At the LAK on r²SCAN geometries level, an O vacancy holding one H (charge 0; as H on metal; the missing O was bonded to 1 In, 2 Ga and 1 Zn; nearest metals Ga at 1.8 Å, In at 1.9 Å, Zn at 2.6 Å, Ga at 2.6 Å and In at 3.6 Å) in amorphous In-Ga-Zn oxide (In:Ga:Zn = 1:2:1) (remark: not checked against measurements; a learned potential made the glass; this form is never the stable one in HSE06) shows a second-moment width √M2 of the full In, Ga and H ESR hyperfine envelope of 126.3 mT, a residual In, Ga and H hyperfine-induced ESR width without the dominant nucleus (SD of the full spectrum about its centre) of 70.9 mT and a spin-density participation ratio normalised to a cell of about 170 atoms of 0.046.